1. ordered ZrSnS₁.₅Se₂.₅ (space group P3m1), As atom occupying a Se lattice site (As_Se) (site 2 of 5), 1/20 substitution: DFT (LDA) (remark: doubtful: it includes the strain energy of another functional's geometry) substitution energy 1.9 eV
2. Zn2GeTe4 (space group I-42m), (101) surface, 5.3 Å film: HSEsol calculated band gap 2.1 eV
3. As1 C1 Sb2 Zr4(112̄0) surface (space group P3̄m1), film 3.6 angstroms in thickness: DFT (r2SCAN) work function 4.5 eV
4. orthorhombic Ba₂SiO₄, Sb atom occupying a Si lattice site (Sb_Si), 1/4 substitution: DFT (r2SCAN) lattice constant a 7.511 Å, lattice constant b 5.988 Å, lattice constant c 10.41 Å, mean distance from the doped site to its 4 nearest neighbours 1.960 Å, change in volume per atom 4.534 %